DFT results

According to transition-state theory on r2SCAN+rVV10 (no better than guessing on published processes), the initial uptake of tricarbonyl(2,3-dimethylbutadiene)ruthenium after the inhibitor aniline (100 Pa; a layer with a one-molecule gap in each cell wherever it stays) on bare Ru(0001) versus methylated amorphous SiO2 (a model of SiOCH), with 2.8 Si-CH3 and 1.4 OH per nm² (precursor at 10 Pa) (remark: this method missed its lab check on sticking probabilities; first steps on ideal surfaces, not a film's selectivity; one patch of a glass that a learned potential made; the slab may have a lower form; this approach missed its lab check on selectivity; uptake on Ru(0001) may be too high; uptake on SiOCH is rough) has a log10 of the uptake rate ratio of Ru(0001) to SiOCH at 150 °C of 13.3.